DFT results

formula	symmetry	case	theory	remark	magnetic moment [μ_B/atom]
CoCuSn	I4mm	at 8 GPa	PBEsol	-	0.2
Mo2TiVSe8	Pmm2	-	HSE12s	-	0.1
iron manganese silicide FeMn2Si2	Immm	-	PBEsol	-	1.2
Fe2CoPt2Ni3	Pmmm	at 16 GPa	r2SCAN	-	1.4
Rh4Co4Hg4Al3Ga	P-43m	-	SCAN+rVV10	-	0.4
Sn2VS3Te2Se	Cm	on the lattice of TaSn2S3Te2Se	LDA	-	0.1
BaSrCrSnO6	F-43m	-	LAK	-	0.2
chromium gallium carbide Cr3GaC2	P63/mmc	+1% uniaxial strain along [11-20]	r2SCAN-L	-	0.6
FeLiBr2I2	C2	-1.5% biaxial strain in the (001) plane	r2SCAN	-	0.0
Lu-Mn-Sn compound LuMn2Sn2	I4/mmm	-3% biaxial strain in the (100) plane	HISS	not the ground state	0.0
chromium manganese iodide CrMn2I6	C2/m	-	LDA	-	1.6
barium aluminum vanadium oxide BaAl2V2O8	P-3	on the lattice of BaAl2Zr2O8	PBEsol	-	0.2